DFT results

1. tetragonal SrTiO3(001) surface with TiO2 termination, bare to begin with, plus 2.5 adsorbed HCl per nm², reaction HCl(g) → HCl(surface, split or whole), lateral cell area of 1.21 nm²: rev-vdW-DF2//r2SCAN+rVV10 (remark: not checked against measurements) mean reaction energy (from zero up to this coverage) -1.62 eV, mean reaction energy (from 0.8 per nm² up to this coverage) -1.57 eV
2. α-Al2O3 (R-3c), Fe on Al's site, charge +1, 2 unpaired electrons, no free-carrier scattering, 1e20 defects/cm³: r2SCAN + T-matrix and Boltzmann transport (remark: this method missed its lab check on dopants that give free carriers; the defect's scattering is probably a little low; leaves out scattering by the defect's spin or reorientation; the change in the bonds probably reaches beyond the atoms calculated) mean phonon-defect scattering rate from the force-constant change alone (2 THz) 0.12 ns⁻¹, mean phonon-defect scattering rate from the force-constant change alone (3 THz) 0.66 ns⁻¹, mean phonon-defect scattering rate from the force-constant change alone (4 THz) 2.3 ns⁻¹, mean phonon-defect scattering rate from the force-constant change alone (6 THz) 15 ns⁻¹, mean phonon-defect scattering rate from the force-constant change alone (8 THz) 38 ns⁻¹, mean phonon-defect scattering rate from the force-constant change alone (12 THz) 72 ns⁻¹
3. HfZrO4 (Pc, no. 7), C–Y defect pair (C_O–Y_Hf), polar orthorhombic phase, Hf and Zr in alternate (001) planes, charge 0, spin 1/2, on the O site with 2 Hf and 2 Zr at a mean 2.19 Å, about C1 symmetry, nucleus: Zr with 7 O at 1.99 to 2.28 Å, 4.54 Å from the atom with the most spin: HSE (remark: this charge is never the stable one) net spin on the atom (in its Voronoi cell) 0.005 electrons, net s spin on the atom (in its PAW sphere) 0.001 electrons, net d spin on the atom (in its PAW sphere) 0.004 electrons
4. (111)-oriented polar orthorhombic Hf0.5Zr0.5O2 (space group Pca2_1) between short-circuited (0001)-oriented ruthenium electrodes, 6 cation planes thick, ordered alloy, hcp Ru strained to the oxide's in-plane lattice, abrupt single-domain model, P relative to fluorite (cubic), top Ru electrode with its interface plane replaced by Mo, P away from the top interface: LDA on r2SCAN+rVV10 geometries (remark: the same calculation in HSE06 missed its lab check) electron barrier (interface that the polarization points away from) 0.93 eV, electron barrier (interface that the polarization points toward) 1.71 eV, hole barrier (interface that the polarization points away from) 3.05 eV, hole barrier (interface that the polarization points toward) 2.27 eV
5. polar orthorhombic (Pca21) ZrO2 with Ge on 6.25% of the cation sites and Sn on 6.25% of the cation sites, stress-free, one quasi-random Zr28Ge2Sn2O64 cell: r²SCAN (remark: not checked against measurements; the polar phase is strongly distorted; uncertain, as one strain is very soft) Hill bulk modulus 152 GPa, Hill shear modulus 67 GPa
6. amorphous Ga-Zn oxide (Ga:Zn = 1:1), Ga atom (bonded to 4 O at 1.80 to 1.91 Å), defect-free, quenched sample 3: r2SCAN with semicore states (remark: such values missed their lab check; a learned potential made the glass; the sign means little, as η is near 1) quadrupole coupling C_Q of ⁷¹Ga 16.1 MHz
7. initially clean W(100) after adsorption of 1.3 F atoms per nm², reaction F(g) → F(surface), lateral cell area of 0.80 nm²: r2SCAN+rVV10 (remark: this method missed its lab check; r2SCAN+rVV10's magnetism here may be an artefact) mean reaction energy (from zero up to this coverage) -5.57 eV
8. a bilayer of H-WSeTe (Te-W-Se from the bottom) on H-WSeTe (Se-W-Te from the bottom) in AbA AcA stacking, sites lettered from the bottom, anions in capitals: r2SCAN+rVV10 (remark: not checked against measurements) energy relative to AbA BaB stacking 83.21 meV per unit cell, interlayer spacing between the facing atomic planes 4.250 Å